[HSE06//r2SCAN+rVV10] H adsorbed on clean GaN(101̄0), coverage 6.1 nm⁻², removal of one surface atom as NH3(g), 0.99 nm² slab cell (remark: not checked against measurements; an upper bound): removal energy (at the easiest site found, with any ligands taken from the surface) = 3.58 eV
[HSE06//r2SCAN+rVV10] Si(100)(2×1)-Br, one Br atop each dimer atom, removal of one surface atom as SiBr(g), 1.18 nm² slab cell (remark: not checked against measurements; an upper bound): removal energy (at the easiest site found, with any ligands taken from the surface) = 5.89 eV
[r2SCAN+rVV10] H adsorbed on clean NbN(100), coverage 5.2 nm⁻², removal of one surface atom as NH3(g), 0.78 nm² slab cell (remark: not checked against measurements; a rebuilt layer, which a real surface needn't reach; an upper bound): removal energy (at the easiest site found, with any ligands taken from the surface) = 1.63 eV
[RPBE//r2SCAN+rVV10] initially adsorbate-free hexagonal La₂O₃(0001) bearing 11.6 adsorbed HF per nm², removal of one surface atom as H2O(g), 1.20 nm² slab cell (remark: not checked against measurements; a rebuilt layer, which a real surface needn't reach; an upper bound): removal energy (at the easiest site found, with any ligands taken from the surface) = 0.50 eV
[rev-vdW-DF2//r2SCAN+rVV10] initially bare 4H-SiC(11-20), after adsorbing 7.5 S per nm², removal of one surface atom as Si(g), 1.07 nm² cell (remark: not checked against measurements; an upper bound): removal energy (at the easiest site found, with any ligands taken from the surface) = 7.87 eV
[r2SCAN+rVV10] diamond(111), with one H on each top C atom, after adsorbing 1.1 HCl per nm², removal of one surface atom as CCl(g), 0.88 nm² slab cell (remark: not checked against measurements; a rebuilt layer, which a real surface needn't reach; an upper bound): removal energy (at the easiest site found, with any ligands taken from the surface) = 10.09 eV
[r2SCAN+rVV10] Br-covered Ru(101̄0) at a coverage of 6.5 Br atoms/nm², starting from the clean surface, removal of one surface atom as Ru(g), 0.92 nm² slab cell (remark: not checked against measurements; an upper bound; its electronic state is in doubt; r2SCAN+rVV10's magnetism here may be an artefact): removal energy (at the easiest site found, with any ligands taken from the surface) = 7.24 eV
[rev-vdW-DF2//r2SCAN+rVV10] F-covered Au(111) at a coverage of 6.9 F atoms/nm², starting from the clean surface, removal of one surface atom as Au(g), 0.87 nm² slab cell (remark: not checked against measurements; a rebuilt layer, which a real surface needn't reach; an upper bound): removal energy (at the easiest site found, with any ligands taken from the surface) = 3.56 eV
[r2SCAN+rVV10] F adsorbed on clean InP(110), coverage 2.7 nm⁻², removal of one surface atom as InF(g), 1.47 nm² slab cell (remark: not checked against measurements; a rebuilt layer, which a real surface needn't reach; an upper bound): removal energy (at the easiest site found, with any ligands taken from the surface) = 2.85 eV
[RPBE//r2SCAN+rVV10] H/c-TaN(100) (cubic phase) with 15.6 H atoms nm⁻² adsorbed on the originally clean surface, removal of one surface atom as Ta(g), 0.77 nm² slab cell (remark: not checked against measurements; a rebuilt layer, which a real surface needn't reach; an upper bound; its electronic state is in doubt; r2SCAN+rVV10's magnetism here may be an artefact; the slab may be too thin; the starting surface has a lower form): removal energy (at the easiest site found, with any ligands taken from the surface) = 8.80 eV
[RPBE//r2SCAN+rVV10] hydroxylated α-Al2O3(1-102), with 4.1 terminal OH and 4.1 bridging OH per nm², after adsorbing 6.6 HCl per nm², removal of one surface atom as AlCl3(g), 1.22 nm² slab cell (remark: not checked against measurements; a rebuilt layer, which a real surface needn't reach; an upper bound; the starting surface has a lower form): removal energy (at the easiest site found, with any ligands taken from the surface) = 0.52 eV
[RPBE//r2SCAN+rVV10] Cl adsorbed on clean GaAs(110), coverage 3.0 nm⁻², removal of one surface atom as AsCl3(g), 1.35 nm² slab cell (remark: not checked against measurements; a rebuilt layer, which a real surface needn't reach; an upper bound): removal energy (at the easiest site found, with any ligands taken from the surface) = 3.06 eV
[r2SCAN+rVV10] initially bare Rh(111), after adsorbing 5.4 Br per nm², removal of one surface atom as Rh(g), 0.75 nm² cell (remark: not checked against measurements; an upper bound; r2SCAN+rVV10's magnetism here may be an artefact): removal energy (at the easiest site found, with any ligands taken from the surface) = 6.76 eV
[rev-vdW-DF2//r2SCAN+rVV10] initially bare amorphous HfO2, after adsorbing 15.1 HCl per nm², removal of one surface atom as H2O(g), 1.20 nm² cell (remark: not checked against measurements; a rebuilt layer, which a real surface needn't reach; an upper bound; one patch of a glass that a learned potential made): removal energy (at the easiest site found, with any ligands taken from the surface) = 1.34 eV
[rev-vdW-DF2//r2SCAN+rVV10] initially bare In0.5Ga0.5As(110), after adsorbing 16.5 Cl per nm², removal of one surface atom as AsCl3(g), 1.46 nm² cell (remark: not checked against measurements; a rebuilt layer, which a real surface needn't reach; an upper bound; the alloy is an ordered stand-in): removal energy (at the easiest site found, with any ligands taken from the surface) = 1.45 eV
[HSE06//r2SCAN+rVV10] Ge(110), H-capped at every top Ge atom, with Cl in place of 4.4 H per nm², removal of one surface atom as GeCl2(g), 1.36 nm² slab cell (remark: not checked against measurements; an upper bound): removal energy (at the easiest site found, with any ligands taken from the surface) = 3.05 eV
[RPBE//r2SCAN+rVV10] I-covered Nb(110) at a coverage of 13.0 I atoms/nm², starting from the clean surface, removal of one surface atom as NbI5(g), 0.92 nm² slab cell (remark: not checked against measurements; a rebuilt layer, which a real surface needn't reach; an upper bound): removal energy (at the easiest site found, with any ligands taken from the surface) = -0.85 eV
[HSE06//r2SCAN+rVV10] initially bare tetragonal SrTiO3(001), TiO2-ended, after adsorbing 5.0 HF per nm², removal of one surface atom as H2O(g), 1.21 nm² cell (remark: not checked against measurements; a rebuilt layer, which a real surface needn't reach; an upper bound): removal energy (at the easiest site found, with any ligands taken from the surface) = 1.13 eV
[RPBE//r2SCAN+rVV10] Cl adsorbed on clean ZrN(100), coverage 7.2 nm⁻², removal of one surface atom as ZrCl(g), 0.84 nm² slab cell (remark: not checked against measurements; an upper bound): removal energy (at the easiest site found, with any ligands taken from the surface) = 6.38 eV
[rev-vdW-DF2//r2SCAN+rVV10] fluorinated monoclinic ZrO₂(001) surface bearing 7.5 bridging F/nm², after 3.7 O/nm² were each substituted by 2 F, removal of one surface atom as ZrF4(g), 1.07 nm² slab cell (remark: not checked against measurements; an upper bound): removal energy (at the easiest site found, with any ligands taken from the surface) = 3.55 eV
[rev-vdW-DF2//r2SCAN+rVV10] α-quartz SiO2(10-10) with 7.6 vicinal silanols per nm², after adsorbing 3.1 HF per nm², removal of one surface atom as H2O(g), 1.31 nm² slab cell (remark: not checked against measurements; an upper bound): removal energy (at the easiest site found, with any ligands taken from the surface) = 0.53 eV
[r2SCAN+rVV10] S-covered W(110) at a coverage of 10.6 S atoms/nm², starting from the clean surface, removal of one surface atom as W(g), 0.85 nm² slab cell (remark: not checked against measurements; an upper bound): removal energy (at the easiest site found, with any ligands taken from the surface) = 9.10 eV
[RPBE//r2SCAN+rVV10] rearranged form of amorphous Si₃N₄ with F and NH, after adsorbing 5.2 HF per nm², removal of one surface atom as NH3(g), 1.16 nm² slab cell (remark: not checked against measurements; a rebuilt layer, which a real surface needn't reach; an upper bound; one patch of a glass that a learned potential made): removal energy (at the easiest site found, with any ligands taken from the surface) = 0.46 eV
[HSE06//r2SCAN+rVV10] initially bare monoclinic WO3(001), after replacing 1.8 O per nm² by 2 Cl each, removal of one surface atom as WO2Cl2(g), 1.08 nm² cell (remark: not checked against measurements; an upper bound): removal energy (at the easiest site found, with any ligands taken from the surface) = 2.03 eV